Calculated properties

DFT-r2SCAN predicts that tetragonal SrGaAl [P4/nmm, no. 129] has a volume of 24.9 Å³/atom.

r²SCAN+rVV10 shifted to the HSE06 gap predicts that monoclinic Cs₂Tl₃InBr₆ [C2/m, no. 12] has a refractive index at long wavelengths of 2.00, an electronic permittivity of 4.00, a refractive index at 589 nm of 2.09, a birefringence at long wavelengths of 0.010, a birefringence at 589 nm of 0.012 and a Abbe number of 13.

DFT-HSE06 gives Ag4ICl3 [I-42m] a calculated least direct gap of 2.56 eV, a calculated band gap with spin-orbit coupling of 2.47 eV and a calculated least direct gap with spin-orbit coupling of 2.47 eV.

DFT-r2SCAN predicts that tetragonal HfNb₅Mo₄ [P4/mmm, no. 123] has an interband ε2 (0.5 eV) of 122, an interband ε2 (0.75 eV) of 79, an interband ε2 (1 eV) of 47, an interband ε2 (1.25 eV) of 29, an interband ε2 (1.5 eV) of 25 and an interband ε2 (2 eV) of 26.

DFT-r2SCAN gives cubic YScMgIn [F4̄3m, no. 216] an interband ε2 (0.5 eV) of 9.7, an interband ε2 (0.75 eV) of 42, an interband ε2 (1 eV) of 26, an interband ε2 (1.25 eV) of 31, an interband ε2 (1.5 eV) of 27 and an interband ε2 (2 eV) of 19.

DFT-r2SCAN predicts that W2NiIr [Pmm2] has a formation energy of -0.10 eV/atom.

r²SCAN+rVV10 gives rhombohedral K₄ZnP₂ [R3̄m, no. 166] a field gradient Vzz (Zn) of -17.2 ×10²¹ V/m², a field gradient's asymmetry (Zn) of 0.00, a quadrupole coupling size (Zn) of 50.8 MHz, a highest NQR line (Zn) of 15.2 MHz, a field gradient Vzz (P) of 1.99 ×10²¹ V/m² and a field gradient's asymmetry (P) of 0.00.

r²SCAN+rVV10 gives Ba6RhN [C2/m] an electrons per atom (filled shells, Ba 5p) of 6.0, a band centre from the Fermi level (filled shells, Ba 5p) of -14.11 eV, an electrons per atom (filled shells, Rh 4d) of 9.1, a band centre from the Fermi level (filled shells, Rh 4d) of -1.89 eV, an electrons per atom (filled shells, N 2p) of 4.7 and a band centre from the Fermi level (filled shells, N 2p) of -1.97 eV.

r²SCAN shifted to the HSE06 gap predicts that rhombohedral Tl₂ScInO₆ [R3, no. 146] has a calculated onset above band gap of 0.36 eV, an onset of direct absorption at 10 per μm of 3.00 eV, a direct absorption at 589 nm of 0.00 per μm and an efficiency of an ideal solar cell 0.5 μm thick by direct absorption of 13.0 %.

DFT-r2SCAN predicts that orthorhombic SrLaIn [Pnma, no. 62] has a colour CIELAB (L*) of 79, a colour CIELAB (a*) of -1, a colour CIELAB (b*) of 5 and a colour CIELAB (C*) of 5.

DFT-r2SCAN gives hexagonal Ti₂Fe₃Ge [P6₃/mmc, no. 194] a volume of 13.4 Å³/atom.

DFT-r2SCAN gives cubic AuZnGe [F4̄3m, no. 216] a colour CIELAB (L*) of 75, a colour CIELAB (a*) of 5, a colour CIELAB (b*) of -12 and a colour CIELAB (C*) of 13.

DFT-r2SCAN gives orthorhombic YRu₂RhB₂ [Cmmm, no. 65] an elastic constant (C11) of 398 GPa, an elastic constant (C12) of 161 GPa, an elastic constant (C13) of 141 GPa, an elastic constant (C22) of 402 GPa, an elastic constant (C23) of 134 GPa and an elastic constant (C33) of 411 GPa.

r²SCAN+U predicts that Ba2CrSnO6 [I4/mmm] has a distance to the next valence band of its spin of 0.01 eV.

DFT-r2SCAN predicts that La6AuIn2 [P-62m] has a states at the Fermi level of 1.01 per eV per atom.

DFT-r2SCAN gives orthorhombic BaPd₄P₂ [Cmmm, no. 65] a states at the Fermi level per eV per atom of its element (Ba 5d) of 0.36, a states at the Fermi level per eV per atom of its element (Pd 4d) of 0.51 and a states at the Fermi level per eV per atom of its element (P 3p) of 0.72.